Q: What does HSE06 on r2SCAN geometries give for an In atom (neighbours O at 2.09, 2.11, 2.17, 2.20 and 2.23 Å; nearest metal In at 3.06 Å; 4.45 Å from the defect) at an O vacancy (charge +1; the missing O was bonded to 2 In and 2 Zn; nearest metals Zn at 2.0 Å, In at 2.1 Å, In at 2.3 Å, Zn at 2.5 Å and In at 3.2 Å) in amorphous mixed oxide of indium, gallium and zinc in the atomic proportions 1:1:2 (remark: not checked against measurements; a learned potential made the glass; this method's Ga and In couplings were 30 to 70% too small in two measured radicals; the isotropic part lacks core polarization; this form is never the stable one in HSE06)?
A: The isotropic ¹¹⁵In hyperfine coupling is 151 MHz, the principal ¹¹⁵In hyperfine value (smallest in size) is 148 MHz, the principal ¹¹⁵In hyperfine value (middle in size) is 148 MHz and the principal ¹¹⁵In hyperfine value (largest in size) is 156 MHz.

Q: What does r²SCAN give for an In atom (neighbours O at 2.09, 2.10, 2.12, 2.23 and 2.36 Å; nearest metal In at 3.07 Å; 4.68 Å from the defect) at an O vacancy (charge +1; the missing O was bonded to 3 In and 1 Ga; nearest metals Ga at 1.8 Å, In at 2.3 Å, In at 2.4 Å, In at 3.2 Å and In at 3.7 Å) in amorphous indium gallium oxide with an atomic In:Ga ratio of 3:1 (remark: not checked against measurements; a learned potential made the glass; it may ionize in a larger cell; this method's Ga and In couplings were 30 to 70% too small in two measured radicals; the isotropic part lacks core polarization; this form is never the stable one in HSE06)?
A: The isotropic ¹¹⁵In hyperfine coupling is 138 MHz, the principal ¹¹⁵In hyperfine value (smallest in size) is 135 MHz, the principal ¹¹⁵In hyperfine value (middle in size) is 135 MHz and the principal ¹¹⁵In hyperfine value (largest in size) is 144 MHz.